First-principles data

* PtCuNi (P3m1): EAM (force field) G_VRH 43.08 GPa, modulus of elasticity (Hill average) 117.7 GPa, stiffness matrix element C11 218.2 GPa, stiffness matrix element C12 137.6 GPa, stiffness matrix element C13 98.70 GPa, stiffness matrix element C33 220.0 GPa
* Cs₂CdSe₂ (Ibam): SevenNet-0+D3(BJ) (machine-learned potential) G_VRH 5.72 GPa, modulus of elasticity (Hill average) 15.30 GPa, isotropic Poisson ratio (VRH) 0.338, longitudinal wave speed cL in a polycrystal 2.239 km/s, polycrystalline transverse sound velocity 1.109 km/s, θD^el 109.9 K
* LaAuAl (P-6m2): SevenNet-0 (machine-learned potential) G_VRH 16.20 GPa, modulus of elasticity (Hill average) 44.63 GPa, stiffness matrix element C11 100.9 GPa, stiffness matrix element C12 66.58 GPa, stiffness matrix element C13 52.77 GPa, stiffness matrix element C33 54.46 GPa
* C₁₂H₈N₂S₄ (P-1): r²SCAN+D3(BJ) G_VRH 7.87 GPa, modulus of elasticity (Hill average) 20.35 GPa, isotropic Poisson ratio (VRH) 0.293